When a Sb dopant on a Si site in cubic CsH₆KSi in F4̄3m (site fraction 1/8) is calculated with DFT-LDA (remark: doubtful), the total spin moment per cell is 0.218 μ_B and the maximum site-projected spin moment is 0.026 μ_B.
We ran DFT-LDA on Zn substituting for Al (site 2 of 6) in Al6BAs7 in R3m (1 in 24) (remark: doubtful) and found that its total spin moment per cell is 0.000 μ_B and its maximum site-projected spin moment is 0.000 μ_B.
We ran DFT (PBEsol) on a neutral Al vacancy (site 1 of 7) in monoclinic Al₇As₃P₄ in Cm (cell size N_atoms = 42) (remark: doubtful) and found that its total spin moment per cell is 0.399 μ_B and its maximum site-projected spin moment is 0.102 μ_B.
When a neutral Cs vacancy (next to 6 H) in trigonal Cs₃FH₂ in P3̄m1 (cell size N_atoms = 24) is calculated with DFT (PBEsol), the total spin moment per cell is 1 μ_B and the maximum site-projected spin moment is 0.139 μ_B.
We ran optPBE-vdW on a Cd dopant on a B site in cubic BN in F4̄3m (site fraction 1/27) and found that its total spin moment per cell is 0.990 μ_B and its maximum site-projected spin moment is 0.118 μ_B.
When a Br dopant on a Cl site in tetragonal Cl₆HgMnRb₂ in I4/mmm (site fraction 1/18) is calculated with DFT (PBEsol) (remark: not the ground state), the total spin moment per cell is 14.94 μ_B and the maximum site-projected spin moment is 4.301 μ_B.
We ran DFT-LDA on a vanadium dopant on a Co site in B20 CoSi (site fraction 1/16) (remark: doubtful: the moment doesn't fit the electron count, so bands are partly filled on this k-mesh) and found that its total spin moment per cell is 1.733 μ_B and its maximum site-projected spin moment is 0.656 μ_B.
When a Sb dopant on a Te site in tetragonal Al₂CaTe₄ in I422 (site fraction 1/16) is calculated with DFT (PBEsol), the total spin moment per cell is 0.996 μ_B and the maximum site-projected spin moment is 0.222 μ_B.